WCr2PtC (P4/mmm), +1% biaxial strain in the (001) plane, other dimensions held by PBEsol+SOC -> N(E) within ~0.4 eV of EF 0.926 states/eV per atom, largest atomic spin magnetic moment 1.384 μB, max. abs. orbital moment on a single atom 0.011 μB
Pt3PdSe8 (R-3), biaxially strained by +1.6% in the (0001) plane by DFT-r2SCAN -> N(E) within ~0.4 eV of EF 0.625 states/eV per atom, E(ε) − E(0) 4.456 meV atom⁻¹, average in-plane stress (tensile positive) 2.157 GPa
Co6Mo7 (R-3m) by DFT-PBEsol -> N(E) within ~0.4 eV of EF 1.044 states/eV per atom
Ru3WO8 (C2/m), at 5 GPa by PBEsol+U -> N(E) within ~0.4 eV of EF 0.539 states/eV per atom
Co12Mo2WAl (P-6m2) by DFT-r2SCAN (remark: doubtful: a missing or small moment may come from starting with too little spin, or none) -> N(E) within ~0.4 eV of EF 0.942 states/eV per atom
YSc3N2 (P6_3/mmc), biaxially strained by -2.4% in the (0001) plane by SCAN+rVV10 -> N(E) within ~0.4 eV of EF 0.669 states/eV per atom
CuNi6Ti5 (Immm) by r2SCAN+rVV10 -> N(E) within ~0.4 eV of EF 0.909 states/eV per atom
Fe7Nb6 (R-3m), at 2 GPa by DFT-PBEsol -> N(E) within ~0.4 eV of EF 1.196 states/eV per atom, electron spin polarization in an energy window around EF -7.27 %, largest atomic spin magnetic moment 1.205 μB